| Compound | Space group | Functional | Result |
|---|---|---|---|
| SnGa₂CaO₆ | #148 | r2SCAN | mean electron effective mass 0.36 electron masses |
| Mo₇TaNb | #42 | r2SCAN | mean distance from Ta to its 8 nearest neighbours 2.779 Å |
| In₂Pd₄SnSbBi₂ | #8 | PET-OMat-S (machine-learned potential) | transverse speed of sound in a polycrystal 1.517 km/s; elastic Debye temperature 178.7 K |
| Mn₂ScYCSi₂ | #8 | PBEsol | lowest optical phonon at the zone centre (negative if imaginary) 166.5 cm⁻¹ |